Computed values

crystal, space group, theory, result
Bi2 Sb1 Te1, "R-3m, No. 166", "r2SCAN+rVV10, from the Fermi surface", average Drude plasma frequency 8.48 eV
C3 N6 Na4 Sr1, "Im-3m, No. 229", r2SCAN, average volume per atom 14.5 Å³ per atom
Sc2TiN3, Immm, PBEsol, average volume per atom 10.4 Å³ per atom
Mg3 Sb2 Se6(001) surface, "C2/m, No. 12", r2SCAN, ionization potential (IP) 4.70 eV